DFT results

amorphous Ge0.8Hf0.2O2 on GaN / r2SCAN with hybrid band edges (remark: a learned potential made the glass) / VBO (barrier for holes) 1.772 eV
TiB2/InAlP2(001) / r2SCAN with HSE06 band edges (remark: this method failed a lab check: a barrier's change between two contacts on one III–V crystal; this method failed a lab check: a barrier's change between two nitrides or other such compounds on Si or Ge) / n-type barrier height 1.06 eV / p-type barrier height 1.17 eV
CuZn/α-Ga2O3(0001) / r2SCAN with HSE06 band edges (remark: this method failed its lab check) / n-type barrier height 0.96 eV / p-type barrier height 3.67 eV
Ca2Ge(001)/Nd2O2Te(101) junction / r2SCAN+rVV10 with HSE06 band edges (remark: 4f levels left out) / valence band offset ΔEv (positive if lower in the substrate) 1.89 eV / conduction band offset ΔEc (positive if lower in the substrate) 0.41 eV
AlAs–Al0.875In0.125As heterointerface, (001) orientation, at the in-plane lattice constant of GaP0.5Sb0.5 / HSE06 with spin–orbit coupling / conduction band offset ΔEc (positive if lower in the first layer) 0.095 eV / valence band offset ΔEv (positive if lower in the second layer) -0.052 eV / calculated band gap of the first layer 1.822 eV / calculated band gap of the second layer 1.866 eV
Cr(110) on ZnGa2O4(001) / r2SCAN+rVV10 / vertical distance across the interface 1.27 Å
2L-Li2TeO3 / r2SCAN+rVV10 (remark: this method failed a lab check: normal stiffness) / out-of-plane interlayer stiffness 48.5 GPa/nm
MoC(11-20)/AlGaN2(100) [wurtzite (11-20)] junction / r2SCAN+rVV10 (remark: this method failed a lab check: work of separation) / ideal work of separation 2.66 J m-2